Q: What does r2SCAN give for monoclinic ordered GaAs₀.₅Sb₀.₅ (P2₁, #4)?
A: The smallest interatomic separation is 2.603 Å.

Task: estimate the MACE-MPA-0 (machine-learned potential) result for a neutral K interstitial in orthorhombic RbKAuP (Amm2, #38) (32-atom cell, from the pure elements) (remark: doubtful: it relaxed to a cell whose proportions differ from the given one's by over 8%).
Answer: formation enthalpy 1.02 eV

Q: What does LDA give for the (010) surface of K2SrCd2O4 (C2/m) (5.6 Å film)?
A: The conduction band minimum below the vacuum level is 2.77 eV.

Task: estimate the v2-sregTM result for orthorhombic Ag₅Se₂S (Imm2, #44).
Answer: DOS within ~0.2 eV of EF 0.510 states/eV per atom

Q: What does HSE06 give for the (010) surface of Hf6CN5 (Cmmm) (6.8 Å film) (remark: doubtful)?
A: The DOS within ~0.2 eV of EF is 0.156 states/eV per atom.

Q: What does PET-OMat-S (machine-learned potential) give for rhombohedral ordered Mg₀.₅Cd₀.₅Te(112̄0) surface (R3m, #160) (4.6 Å film)?
A: The surface formation energy is 0.21 J m⁻².

Task: estimate the PBEsol result for a Ti dopant on a Sc site in cubic LaScZn₄ (F4̄3m, #216) (1 in 4).
Answer: DOS within ~0.4 eV of EF 0.713 states/eV per atom, spin polarization around the Fermi energy 10.04 %, total spin moment per cell 2.038 μ_B and largest local magnetic moment (spin contribution) 1.363 μ_B

Task: estimate the HSE06 result for a neutral Al-on-In antisite in Mg9In2Al (P4/mmm) (48-atom cell).
Answer: DOS within ~0.4 eV of EF 0.352 states/eV per atom

Task: estimate the v2-sregTM result for tetragonal ordered TiIn₀.₅Al₀.₅(110) surface (P4/mmm, #123) (6.1 Å film).
Answer: DOS within ~0.2 eV of EF 1.219 states/eV per atom

Task: estimate the r2SCAN+rVV10 result for a P dopant on a Te site in tetragonal InTe (I4/mcm, #140) (1 in 16) (remark: doubtful: it includes the strain energy of another functional's geometry).
Answer: substitution energy 1.14 eV

Q: What does HSE06 give for orthorhombic Fe₂Co₂Pd₄As₃P (Fmm2, #42)?
A: The volume is 13.2 A^3/atom.

Q: What does BEEF-vdW give for NbMoSeTe3 (P3m1) (remark: doubtful: a missing or small moment may come from starting with too little spin, or none)?
A: The spin polarization around the Fermi energy is -0.39 % and the largest local magnetic moment (spin contribution) is 0.045 μ_B.

Q: What does HSE06 give for hexagonal Fr₃As(0001) surface (P6₃/mmc, #194) (17.0 Å film) (remark: doubtful)?
A: The work function Φ is 1.75 eV.

Q: What does PBEsol give for a neutral Nb vacancy in BaNb2O6 (C2/m) (27-atom cell) (remark: doubtful: the cell isn't fully relaxed)?
A: The total spin moment per cell is 1 μ_B and the largest local magnetic moment (spin contribution) is 0.629 μ_B.

Task: estimate the HISS result for rhombohedral BaPdAg₂Ga₄ (R3̄m, #166).
Answer: DOS within ~0.4 eV of EF 0.326 states/eV per atom

Q: What does optB86b-vdW give for a Cd dopant on an Al site (site 5 of 5) in rhombohedral TiNiAl₅ (R3m, #160) (1 in 20)?
A: The DOS within ~0.4 eV of EF is 0.549 states/eV per atom.

Task: estimate the SCAN+rVV10 result for a W dopant on a Zr site in monoclinic ZrSi₂ (C2/c, #15) (1 in 10).
Answer: DOS within ~0.4 eV of EF 0.319 states/eV per atom

Q: What does r2SCAN+SOC give for a Br dopant on a N site in marcasite-type RuN₂ (1 in 16) (remark: doubtful: it includes the strain energy of another functional's geometry)?
A: The substitution energy is 2.71 eV.

Q: What does LDA give for a neutral Se vacancy defect (next to 2 Cd and 2 Zn) in tetragonal CdZn₂Se₃ (I4̄m2, #119) (30-atom cell, from the pure elements) (remark: doubtful: it includes the strain energy of another functional's geometry)?
A: The formation enthalpy is 3.00 eV.

Q: What does PET-MAD-S 1.6 (machine-learned potential) give for HfZrPdS6 (P1)?
A: The vt (polycrystal) is 2.049 km/s and the θD from the mean sound velocity is 240.3 K.

Task: estimate the OFR2 result for orthorhombic Mn₂Co₃NiAu₂N (Fmm2, #42) (remark: doubtful: it includes the strain energy of another functional's geometry).
Answer: excess enthalpy over a mechanical mixture of I4/mmm Mn₂Ni₄Au₂N and I4/mmm Mn₂Co₄Au₂N 6.248 meV per atom

Task: estimate the HSE06 result for tetragonal LaRu₂Si₂N(100) surface (I4/mmm, #139) (10.2 Å film) (remark: doubtful: it includes the strain energy of another functional's geometry).
Answer: surface formation energy 2.08 J m⁻²

Task: estimate the PBEsol+D3(BJ) result for monoclinic SrTlO₂Br(010) surface (P2₁/m, #11) (4.4 Å film).
Answer: conduction band minimum below the vacuum level 3.32 eV

Task: estimate the PBEsol+DMFT result for orthorhombic BaRu₂O₆ (Pbam, #55).
Answer: max. long-lived d moment (PM state) 0.530 μ_B, highest instantaneous on-site magnetic moment of the d electrons 1.763 μ_B and QP mass enhancement 1.469